Simulation summary

Crystal & Symmetry & Method & Remark & Result \\
\hline
monoclinic CdFe2F6 & C2/m, #12 & r²SCAN+U & the magnetic order is undecided & net moment 0.0 μB/atom \\
monoclinic Cu2O3 & P21/m, #11 & r²SCAN+rVV10 & - & bulk modulus 97 GPa \\